1. GaSe, sheet: HSE06@PBE calculated minimum vertical band gap 2.889 eV
2. CdI2-type MgI₂ (P3̄m1), under biaxial strain of +2% in the (0001) plane, other dimensions fixed: PBE+D3(BJ) conduction-band effective mass 0.50 m_0
3. L12 GaPt₃ (Pm3̄m): PBE elastic stiffness coefficient c44 94.74 GPa, Hill-averaged Poisson ratio 0.336, v_L (polycrystal) 4.260 km s⁻¹, aggregate shear-wave velocity V_S 2.118 km s⁻¹, Debye temperature Θ_D from the average sound velocity 284.9 K
4. Pt₆GeSi₂ (P6̄), under biaxial strain of +3% in the (0001) plane, other dimensions fixed: PET-OMat-S (machine-learned potential) elastic strain energy 34.43 meV atom⁻¹, average in-plane stress (σ_xx + σ_yy)/2 (tensile > 0) 10.64 GPa
5. Cr₂MoTi (Fm3̄m): WC density of states within about 0.2 eV of the Fermi energy 1.008 states/eV per atom, Fermi velocity averaged over the Fermi surface 4.198 10⁵ m/s
6. La11Ni4In9 (Cmmm): AM05 density of states within about 0.4 eV of the Fermi energy 0.734 states/eV per atom
7. zinc-blende GaSb (F4̄3m), at the lattice parameters of GaBi: LDA v_L (polycrystal) 3.768 km s⁻¹, aggregate shear-wave velocity V_S 2.397 km s⁻¹, Debye temperature Θ_D from the average sound velocity 250.8 K; vs expt.: unstrained GaSb (F-43m): longitudinal speed of sound = 4.26 km/s (298 K), transverse speed of sound = 2.52 km/s; unstrained GaSb (ZnS type, F-43m): Debye temperature = 270 K
8. TaAlC₂ (P3m1): PBEsol volume 11.8 Å^3/atom